layered hexagonal Al0.83Sc0.17N alloyed with La (4.17% of the cation sublattice), flat layers imposed, unstressed, disorder represented by a single Al38Sc8La2N48 quasirandom cell by r²SCAN+rVV10 → mean qB(Al) 2.51 e, mean qB(La) 1.77 e, mean qB(Sc) 1.89 e, mean qB(N) -2.37 e
dissociation of adsorbed BH3 into adsorbed BH2 and H on B-precovered Mo(110) (23.2 B atoms per nm²), simulation cell of 1.12 nm² in the surface plane by harmonic transition-state theory on optB88-vdW//rev-vdW-DF2 (remark: the same calculation in rev-vdW-DF2 missed its lab check on clean surfaces' barriers) → log10 kf(200 °C) in s⁻¹ 12.5, log10 kf(300 °C) in s⁻¹ 12.6, log10 kf(400 °C) in s⁻¹ 12.7, log10 of the reactive sticking coefficient at 300 °C 0.0
gaseous ZrF4(AsH3) by PBE0-D3(BJ) → shortest Zr-F distance, centre to ligand 1.895 Å, largest Zr-F separation between central Zr and a ligand F 1.905 Å, Zr-L bond length (L bound through As) 3.117 Å, IAO atomic charge at the Zr center 1.89 e, atoms-in-molecules (AIM) charge of the central Zr atom 2.76 e
SiO2(101) (α-cristobalite) with a surface hydroxyl density of 4.9 nm⁻² in the form of single silanols, etch step (*O)2SiF2 + HCl(g) + H2O(g) → (*O)SiClF2 + *OH + H2O(g) (HCl breaking the Si-O back bond, with H2O as the proton's relay; once the site has reacted with 1 HF), lateral cell area of 1.63 nm² by RPBE//r²SCAN+rVV10 (remark: r2SCAN+rVV10 missed its lab check on barriers; a higher saddle may lie on the way; the saddle covers only a later part of the step; the saddle covers only part of the step) → ETS − EIS 1.24 eV, TS energy relative to separated reactants 0.89 eV, Ea,rev (from the adsorbed products) 0.51 eV
InGaZnO4 (amorphous, bare surface), F atom (in ClF2; bonded to Cl) of reacted ClF3 (split into ClF2 (on In and O) and F (on Zn)), adsorption density 0.86 nm⁻² by r²SCAN on r²SCAN+rVV10 geometries (remark: one small patch, and a learned potential made the glass; other products may be lower) → Bader atomic charge q(F) in the electronic ground state -0.44 e
reaction Ir(EtCp)(cod)* → Ir(cyclo[CCH2CH2CHCHCH2CH2CH])(EtCp)* + H* on Si-terminated IrSi(011) (axes b < a < c), cod: 1,5-cyclooctadiene by optB88-vdW//rev-vdW-DF2 (remark: the same calculation in rev-vdW-DF2 missed its lab check; the barrier may be too low, as DFT didn't follow the whole path; the barrier may be far too high, as the path may not begin at the reactant's lowest pose) → barrier height from the adsorbed reactant to the transition state 0.37 eV, transition-state level on the energy profile, with the gas-phase reactant as zero -1.13 eV
4H-silicon carbide in P6_3mc, #186, Pd_Si, Si_h site, net magnetic moment 0 μB when the charge is +2 and 1 μB when it is +1 by HSE06 + one-dimensional multiphonon theory (remark: other routes probably dominate; such values missed their lab check badly, and real capture can be far faster) → hole-capture cross section of the +1 charge state at 300 K, direct multiphonon process 1.8e-20 cm², hole-capture cross section of the +1 charge state at 150 K, direct multiphonon process 3.1e-21 cm², hole-capture cross section of the +1 charge state at 450 K, direct multiphonon process 4e-20 cm², direct multiphonon hole capture coefficient at 300 K for the defect in charge state +1 1.7e-13 cm³/s, Ea of the hole-capture cross-section σp(T) around 300 K (initial charge state q = +1) 0.06 eV
wurtzite AlN in P63mc, Li on Al's site next to interstitial H, charge 0, Cs but nearly C3v symmetry, atom: the defect's Li, with 1 H, 4 N and 3 Al as neighbours by r2SCAN → Einstein frequency along the stiffest axis (all other atoms fixed) 587 1/cm, middle principal Einstein frequency of the atom with the rest of the lattice held fixed 467 1/cm, ν̃_E (softest axis, all other atoms fixed) 416 1/cm
bixbyite indium(III) oxide in Ia-3, #206, Sn_In-Va_In associate, charge -1, spin 1/2, on the In site with 6 O at a mean 2.18 Å and the In site with 6 O at a mean 2.19 Å, about C1 symmetry, nucleus: In with 6 O at 2.08 to 2.28 Å, 2.28 Å from the atom with the most spin by PBEsol on HSE06 geometries (remark: this charge is never the stable one) → ¹¹⁵In nuclear quadrupole coupling constant -102 MHz, ∫(ρ↑ − ρ↓) dV over the atom's Voronoi cell -0.006 electrons
H-passivated Si(001)-2×1, band of the twist of GeH2 bonded to two Si (mixed with the wag of GeH2 bonded to two Si; one mode per cell) at the reacting site before the step H* + H* → H2(g) (with both atoms from the first of two neighbouring top atoms that aren't dimerised (SiH-H and GeH-H); each site atom also has an outer H), lateral cell size 2.4 nm² by r²SCAN+rVV10 → fraction of the band's vibrational character from the assigned motion 76 %
pristine TiN(100), C atom (bonded to 2 O and C) of intact adsorbed acetic acid, adsorption density 0.86 nm⁻² by PBEsol ΔSCF on r²SCAN+rVV10 geometries (remark: its lab check passed, but had no case like this) → C 1s core-level binding energy (CLBE, Fermi-level reference, aligned to one measured peak) 287.68 eV
O-site N in amorphous In-Ga mixed oxide ([In]:[Ga] = 2:1), q = 0, bond distances in Å: N-Ga 1.94, N-Ga 1.98, N-In 2.10 by r2SCAN (remark: a learned potential made the glass) → QTAIM charge of that N atom -1.14 e
pre-reaction complex in the gas-phase reaction of HfI4 with SiF(OH)(OSiH3)2 to give Hf(OSiF(OSiH3)2)I3 and HI, singlet; second reactant: a molecular model of a silanol beside a fluoride; surface modeled: silica by ωB97X-D3(BJ) → H-I internuclear distance for the bond formed in going from reactants to products 2.72 Å, Mayer bond index of the H-I bond that the reaction creates 0.05
wurtzite-structure AlN containing 4.17 at.% calcium and 4.17 at.% titanium relative to total cations, σ = 0, monodomain, single SQS configuration, Al44Ca2Ti2N48 by HSE06 (remark: the same calculation in r2SCAN+rVV10 missed its lab check) → piezoelectric coefficient d33 6.7 pm/V, piezoelectric coefficient d31 -2.7 pm/V, piezoelectric coefficient d15 -2.7 pm/V, d33,f of a substrate-clamped film along the c axis 4.90 pm/V
amorphous oxide with a metal composition of In:Ga:Zn = 5:1:6, In atom (with a share of the trapped electrons; neighbours O at 2.18, 2.25 and 2.27 Å; nearest metal Zn at 2.56 Å; 3.16 Å from the defect) at an O vacancy holding one H (charge -1; as H on metal; the missing O was bonded to 2 In and 2 Zn; nearest metals Zn at 1.9 Å, In at 2.1 Å, In at 2.1 Å, Zn at 2.5 Å and In at 3.2 Å) by HSE06 on r²SCAN geometries (remark: such values missed their lab check, which had only other elements; a learned potential made the glass; it may ionize in a larger cell; metals trap two of the electrons, and in HSE06 such forms are almost never as stable as charge +1) → quadrupole coupling constant C_Q of ¹¹⁵In -358 MHz, quadrupolar asymmetry 0.79
Σ59 (7-13)[11-2] symmetric tilt grain boundary in rock-salt TaC by PBEsol + SOC + Landauer transport (remark: the same calculation in r2SCAN missed its lab check on pure metals' clean boundaries) → specific resistance (resistance × area) 1.33 fΩ m², mean reflection coefficient for electrons 58.2 %, Landauer–Büttiker conductance per unit area 0.4361 ×10¹⁵ S/m²
amorphous oxide with a metal composition of In:Ga:Zn = 5:1:3, Ga atom (bonded to 4 O; 3.21 Å from the defect) at interstitial H (charge -1; as H on metal; nearest metals Zn at 1.7 Å, In at 1.8 Å, Zn at 2.6 Å, Zn at 3.1 Å and Ga at 3.2 Å) by HSE06 on r²SCAN geometries (remark: such values missed their lab check; a learned potential made the glass; usually not the lowest form at this charge) → gallium-71 quadrupolar coupling C_Q 12.5 MHz
the gas-phase dissociative electron attachment e⁻ + HfI(NMe2)3 → HfI(NMe2)2⁻ + NMe2 by ωB97M-V//ωB97X-D3(BJ) (remark: not checked against measurements) → thermodynamic energy threshold E_thr at 0 K 3.77 eV
C11b MoSi2(110)/C11b MoSi2(110) contact with 11 atomic layers of Ta-terminated B1 TaN(111) inserted at the interface, stacking sequence from the bottom, 3:7:3 surface-cell match, coherency strain at most 3.3%, relative azimuthal rotation of close-packed rows between neighbours 19° then 19° by r²SCAN + Landauer transport (remark: this method missed its lab check on sharp joins of pure metals; an idealized interface; sensitive to the cell, as the crystal has few channels; a lower structure may exist) → specific resistance (resistance × area) 13.7 fΩ m², mean reflection coefficient for electrons 61.7 %, Landauer–Büttiker conductance per unit area 0.04493 ×10¹⁵ S/m²
gas-phase ion-pair formation e⁻ + MnMe(CO)3 → MnMe(CO)2⁻ + CO⁺ + e⁻ by ωB97M-V//ωB97X-D3(BJ) (remark: not checked against measurements; the double hybrid and the other functionals disagree; a ground state's spin is unsure; spin-contaminated) → thermodynamic energy threshold E_thr at 0 K 13.59 eV
C2H5* → C2H4* + H* on Al/Ni-terminated NiAl(110) with 4.3 preadsorbed CN per nm², simulation cell of 0.94 nm² in the surface plane by r²SCAN+rVV10//rev-vdW-DF2 (remark: the same calculation in rev-vdW-DF2 missed its lab check on clean surfaces' barriers; the search may have missed a lower arrangement of the layer) → barrier height from the adsorbed reactant to the transition state 0.78 eV, reverse reaction barrier with respect to separately adsorbed products 0.75 eV, transition-state energy relative to that on the clean surface, both referenced to the gas phase 0.00 eV
Co(cyclo[CCHCHCHCH]) adsorbed on Co/Si-terminated CoSi(100) precovered with 13.7 Si per nm², simulation cell of 1.17 nm² in the surface plane by r²SCAN+rVV10//rev-vdW-DF2 (remark: the same calculation in rev-vdW-DF2 missed its lab check on clean surfaces; the surface itself rearranges; the slab's lower magnetic state isn't used) → formation energy relative to Co(s), CH4(g) and H2(g) 5.44 eV, E_ads − E_ads(clean surface), positive if weaker -0.48 eV
amorphous oxide of In and Zn in the atomic ratio 1:3, O atom (bonded to 1 In and 2 Zn; 3.60 Å from the defect) at interstitial H (charge +1; as a hydroxyl; nearest metals Zn at 2.5 Å, In at 2.6 Å, Zn at 2.6 Å, Zn at 2.6 Å and Zn at 2.6 Å) by r2SCAN (remark: not checked against measurements; a learned potential made the glass; without the cell's charged background, about 0.2 eV higher per unit of positive charge; with the core hole its sign may differ) → initial-state O 1s core-level binding energy shift relative to the O average in the defect-free film -0.54 eV, ΔEB(O 1s, initial state) with respect to the same site in the defect-free cell -0.01 eV
amorphous oxide with a metal composition of In:Ga:Zn = 3:1:1, O atom (bonded to 3 In; 3.05 Å from the defect) at an O vacancy (charge +2; the missing O was bonded to 4 In; nearest metals In at 2.3 Å, In at 2.4 Å, In at 2.5 Å, In at 2.6 Å and In at 3.6 Å) by HSE06 on r²SCAN geometries (remark: such values missed their lab check; a learned potential made the glass) → oxygen-17 quadrupolar coupling C_Q 5.44 MHz